DFT results

Within r2SCAN (our DFT code, relaxing), a Σ3(112) Cu bicrystal with C inserted at grain-boundary interstitial site 1 (2× supercell) is found to have a mean segregation energy ΔE_seg per point defect of -0.88 eV, a grain boundary energy of 0.217 J/m^2, a grain boundary expansion of 0.330 Å and an area-specific resistance (ASR) of 0.4434 fΩ m². Within CCSD(T) (Psi4, jul-cc-pV(D+d)Z), the insertion reaction InH + ClH2Si–Cl → ClH2Si–InH–Cl is found to have an E(TS) − E(separated reactants) for insertion of 68.02 kJ mol⁻¹ and a ΔE_rxn of -46.35 kJ mol⁻¹. Ga_Si in the film at the a-Ti0.50(Si,Ge)0.50/Si0.5Ge0.5 interface (sample 7, site 1, coordination: 1 Ge, 3 Si) was studied in r2SCAN (VASP, relaxed), where its dopant segregation energy referenced to the bulk equals -0.138 eV, its change in electron Schottky barrier height equals 0.367 eV and its ΔV (doped − undoped) equals -0.601 Å³. Within hybrid DFT (HSE06), Na diffusion (q = +1) via the O–Si⁴⁺–O path around site 15 (∠Si–O–Si = 143° and 135°) in Si(001)/SiO2 interface model B at a strain of -1.5% is found to have a ΔEf referenced to the atom in the Si crystal and the host at the same charge q of -3.37 eV, a hop reaction energy (EFS − EIS) of -1.11 eV and a migration barrier of 0.0411 eV.